Calculated properties

## Cu₂ZnSiSe₂S₂ (C2)
DFT-r2SCAN results
calculated direct band gap: 1.24 eV

## HfGeSe₃ (Pnma), (001)-oriented surface
r2SCAN+rVV10 results
surface energy: 0.17 J/m²

## ordered Ta₁.₅Nb₀.₅Se (P4mm)
r2SCAN+rVV10 results
density ρ: 11.65 g cm⁻³
energy above the convex hull of competing phases: 7 meV/atom
E_coh: 6.78 eV per atom
density of states at the Fermi level: 0.58 per eV per atom

## Zr₃₆In₁₈N₁₈F (P-6m2), spin polarisation off
DFT-r2SCAN results
density ρ: 7.38 g cm⁻³
E_coh: 5.83 eV per atom
density of states at the Fermi level: 0.396 per eV per atom

## Sn₆SiO₈ (P6₃mc)
DFT-r2SCAN results
calculated direct band gap: 2.09 eV

## LaBi₃Ti₃O₁₂ (Pc)
r2SCAN+rVV10 results
mean atomic volume: 12.6 Å³ per atom

## TaVO₄ (I4₁md)
DFT-r2SCAN results
magnetic moment per atom: 0.33 μB/atom

## CdGeN2 (Pna21), (010) surface
DFT-r2SCAN results
surface energy: 1.62 J/m²

## Co2GaAl (P4/mmm)
DFT-r2SCAN results
bulk modulus K: 184 GPa

## Ba₃La₄O₉ (Cc)
a fit to the RPA's screening (on r2SCAN's bands) results
screening wavenumber: 1.37 Å⁻¹

## Cu2InAlTe4 (I-4), Nb on Cu's site
the study of a defect (r2SCAN+rVV10, along one configuration coordinate) results
defect Huang-Rhys factor S: 229.1

## AgBi₃ (Imm2), (101)-oriented surface
r2SCAN+D4 results
remark: perhaps lowered by a distortion
surface energy: 0.44 J/m²

## InZr₆N₄ (Cmcm)
DFT (LDA) results
G: 100 GPa
Young's modulus (Y): 256 GPa

## MnCo3Ge2 (Pmma)
DFT-r2SCAN results
calculated band gap: 0.00 eV

## SrAg4Ga2 (I4/mmm)
r2SCAN+rVV10 results
mean atomic volume: 19.2 Å³ per atom

## SrZnO₂ (Pnma), Sᵢ
DFT-r2SCAN results
S–host binding energy for a single guest atom: -1.72 eV
volume occupied by a single inserted S atom: 21.0 Å³
net cell magnetic moment change ΔM for one added S atom: 0.00 Bohr magnetons